First-principles data

Cs2CoVSe4 [Fddd] by r2SCAN+rVV10 => mean Bader charge (Cs) 0.81 e, mean Bader charge (Co) 0.59 e, mean Bader charge (V) 1.38 e, mean Bader charge (Se) -0.90 e
Fe-Pt-Cu-Ga compound FePt₄CuGa₂ [P4/mmm, #123] by DFT-r2SCAN => mean Bader charge (Fe) 0.88 e, mean Bader charge (Pt) -0.74 e, mean Bader charge (Cu) 0.37 e, mean Bader charge (Ga) 0.85 e
La-Au-Al compound La₂AuAl₇ [P4mm, #99] by DFT-r2SCAN => mean Bader charge (La) 1.40 e, mean Bader charge (Au) -3.07 e, mean Bader charge (Al) 0.04 e
lanthanum aluminum silicide La₈Al₂Si [C2/m, #12] by DFT-r2SCAN => mean Bader charge (La) 0.67 e, mean Bader charge (Al) -1.69 e, mean Bader charge (Si) -1.96 e
Ca₃BiO₃Cl₃ [Pnma, #62] by DFT-r2SCAN => mean Bader charge (Ca) 1.61 e, mean Bader charge (Bi) 1.74 e, mean Bader charge (O) -1.36 e, mean Bader charge (Cl) -0.83 e
LaNi2P2 [I4/mmm] by DFT-r2SCAN => mean Bader charge (La) 1.57 e, mean Bader charge (Ni) 0.04 e, mean Bader charge (P) -0.83 e
La2Co2Sn2C [C2/m] by DFT-r2SCAN => mean Bader charge (La) 1.53 e, mean Bader charge (Co) -0.40 e, mean Bader charge (Sn) -0.54 e, mean Bader charge (C) -1.18 e
SrGaAl [P-6m2] by DFT-r2SCAN => mean Bader charge (Sr) 1.37 e, mean Bader charge (Ga) -1.98 e, mean Bader charge (Al) 0.61 e
francium gold chloride Fr₂AuCl₅ [I4mm, #107] by r2SCAN+rVV10 => mean Bader charge (Fr) 0.89 e, mean Bader charge (Au) 0.80 e, mean Bader charge (Cl) -0.51 e
Mg-Ga-Al compound Mg₈Ga₂Al [Immm, #71] by DFT-r2SCAN => mean Bader charge (Mg) 1.36 e, mean Bader charge (Ga) -3.38 e, mean Bader charge (Al) -4.14 e
sodium niobium fluoride Na₂Nb₃F₉ [C2/m, #12] by DFT-r2SCAN => mean Bader charge (Na) 0.93 e, mean Bader charge (Nb) 1.66 e, mean Bader charge (F) -0.76 e
BaRhOF₄ [Pbcm, #57] by DFT-r2SCAN => mean Bader charge (Ba) 1.76 e, mean Bader charge (Rh) 1.83 e, mean Bader charge (O) -0.82 e, mean Bader charge (F) -0.69 e
Na₂Zn₃(SeO₃)₄·2H₂O [C2/c, #15] by r2SCAN+rVV10 => mean Bader charge (Na) 0.90 e, mean Bader charge (Zn) 1.39 e, mean Bader charge (H) 0.62 e, mean Bader charge (Se) 2.04 e, mean Bader charge (O) -1.18 e
La-Ni-Cu compound LaNiCu₁₁ [C2/m, #12] by DFT-r2SCAN => mean Bader charge (La) 1.54 e, mean Bader charge (Ni) -0.25 e, mean Bader charge (Cu) -0.12 e
C16H14ClNO [P21] by r2SCAN+rVV10 => mean Bader charge (C) 0.05 e, mean Bader charge (H) 0.06 e, mean Bader charge (O) -0.74 e, mean Bader charge (N) -0.58 e, mean Bader charge (Cl) -0.27 e
thallium barium plutonium chloride TlBaPuCl₆ [Cc, #9] by r2SCAN+U => mean Bader charge (Tl) 0.79 e, mean Bader charge (Ba) 1.65 e, mean Bader charge (Pu) 2.05 e, mean Bader charge (Cl) -0.75 e